tetragonal AuCsCl$_{3}$ perovskite by r2SCAN+rVV10 with independent particles and HSE06's gap (remark: on HSE06's gap) → photovoltaic efficiency limit for an absorber thickness of 30 nm 22.4 %, optical absorption coefficient α at 589 nm 47.70 per μm